Calculated properties

According to RPBE, interstitial B at the Σ5 (310)[001] symmetric tilt grain boundary in CsCl-type NiAl (one solute atom per 0.78 nm²) (remark: not checked against measurements) has a segregation energy at the most stable site, relative to an interstitial site in bulk NiAl (negative = favourable) of -3.10 eV.